Calculated properties

With r²SCAN+rVV10, we obtain for a loss peak (mostly the scissor of NH2 bonded to Hf and Si) in the infrared difference spectrum (after less before, reacting groups only, field normal to the surface, 20 cm-1 line width) of the step N-HfCl2(NH2)* + NH3 → N-HfCl(NH2)2* + HCl (earlier: HfCl4 binds at N-H and loses Cl as HCl, then NH3 replaces the grafted group's Cl with NH2, releasing HCl) on β-Si₃N₄(0001) with 6.0 NH₂/nm² and 6.0 NH/nm² (1.5 nm² per periodic cell) (remark: such values missed their lab check in r2SCAN+rVV10; the product may have lower forms) a harmonic vibrational wavenumber ν̃ of 1525 1/cm.
With r²SCAN+rVV10, we obtain for the band of the antisymmetric deformation of CH3 bonded to Si (the higher in wavenumber of 2 such; one mode per cell) at the reacting site after the step SiMe3Cl → SiMe3* + Cl* on bare α-Al2O3(0001) (1.4 nm² cell) (remark: such values missed their lab check in r2SCAN+rVV10; other bonds also changed, which the equation doesn't show; the product may have lower forms) a harmonic vibrational wavenumber ν̃ of 1501 1/cm and a harmonic frequency with H replaced by D of 1080 1/cm.